Task: estimate the r²SCAN+rVV10 shifted to the HSE06 gap result for C7H6F2 (P21/c).
Answer: refractive index at long wavelengths 1.69, electronic permittivity 2.87, refractive index at 589 nm 1.73, birefringence at long wavelengths 0.236, birefringence at 589 nm 0.265 and Abbe number 27